InAl2Sb3 (space group Cm) (Cm order with 50% unlike pairs) was studied in DFT (PBE), where its formation energy from the elements equals -0.14 eV atom⁻¹.
Within MS2, ordered Ge₀.₈₇₅Sn₀.₁₂₅ (space group P3m1) (remark: doubtful: it includes the strain energy of another functional's geometry) is found to have a formation energy from the elements of 0.04 eV atom⁻¹.
GaAlPSb (space group P3m1) was studied in MACE-MPA-0 (machine-learned potential), where its formation energy from the elements equals -0.28 eV atom⁻¹.
ZrSiO4 (space group I41md) was studied in DFT (PBE) (remark: doubtful: it includes the strain energy of another functional's geometry), where its formation energy from the elements equals -2.77 eV atom⁻¹. In the lab, ZrSiO4 (zircon, I41/amd) shows a formation enthalpy of -2033.4 kJ/mol, or -3.5125 eV/atom (298 K).
Within DFT (PBEsol), the Rh-Cu-Al compound RhCu₂Al₃ (space group Fmm2) is found to have a formation energy from the elements of -0.31 eV atom⁻¹.
bismuth scandium oxide (space group P3m1) was studied in DFT (PBE), where its formation energy from the elements equals -2.20 eV atom⁻¹.
Within DFT (PBE), the lanthanum bismuth iron oxide LaBi₂FeO₆ (space group R3) (remark: doubtful: it includes the strain energy of another functional's geometry) is found to have a formation energy from the elements of -1.67 eV atom⁻¹.
BaNiWSnO6 (space group F-43m) was studied in DFT (PBEsol), where its formation energy from the elements equals -1.90 eV atom⁻¹.
Within DFT-LDA, the lead zinc telluride PbZnTe₂ (space group P3m1) is found to have a formation energy from the elements of -0.21 eV atom⁻¹.
the Mn-Co-Bi compound MnCoBi (space group Pnma) was studied in PW91 (remark: doubtful: it includes the strain energy of another functional's geometry), where its formation energy from the elements equals 0.34 eV atom⁻¹.
TaSn2S3Se3 (space group P3m1) was studied in PBE+D3(BJ), where its formation energy from the elements equals -0.56 eV atom⁻¹.
BiPO₅ (space group Cc) was studied in PBE+D3(BJ) (remark: doubtful: it includes the strain energy of another functional's geometry), where its formation energy from the elements equals -1.49 eV atom⁻¹.